interstitial O near the interface of amorphous HfO2 on amorphous InGa3Zn2O8, 4.1 Å into the amorphous HfO2 from interface 2, bonded to 2 Hf + 1 O at charge 0, bonded to 5 Hf at charge -2
functional: HISS
remark: one site in one model; a metastable level in HSE06; its depth differs with its charge; the same calculation in HSE06 missed its lab check
ε(0/-1) − E_VBM, a-InGa3Zn2O8: 2.69 eV